DFT results

Formula, Case, Method, Remark, O-Ga bond length (min) [angstrom], Length of the longest oxygen–gallium bond [angstrom], Surface–adsorbate O–Zn bond length [angstrom]
"(010)-oriented β-Ga2O3 with a hydroxylated surface (terminal OH: 5.8 × 10¹⁴ cm⁻², bridging OH: 5.8 × 10¹⁴ cm⁻²)", "surface O atom (bonded to 2 Ga, and to Zn of the adsorbate; 2.0 Å below the adsorbate-free surface's top heavy atom) beside the adsorbed product of the step O-ZnEt* + H2O → O-Zn(OH)* + C2H6 (earlier: ZnEt2 binds at O-H and loses Et as C2H6), coverage = 0.73/nm2", r2SCAN+rVV10, the product may have lower forms, 1.78, 1.87, 1.89